We ran vdW-DF2 on cubic Ag₄TeO₄S in P2₁3 and found that its calculated widest gap in the density of states around EF is 0.953 eV and its calculated E_gap (HOMO-LUMO) is 0.953 eV. When tetragonal MnFe₂ZnN in P4/mmm is calculated with hybrid DFT (HSE06), the average DOS within approximately ±0.4 eV of the Fermi level is 0.265 states/eV per atom, the spin polarization ratio near the Fermi energy is -48.74 % and the maximum spin magnetic moment on a single atom is 3.516 μ_B. We ran hybrid DFT (HSE06) on the (001) surface of Zn2ZrGe2 in Cmcm (3.8 Å film) and found that its calculated bandgap is 0.00 eV. When hexagonal NaAgF₂ in P6₃/mmc is calculated with N12, the calculated widest gap in the density of states around EF is 1.901 eV and the calculated E_gap (HOMO-LUMO) is 1.901 eV.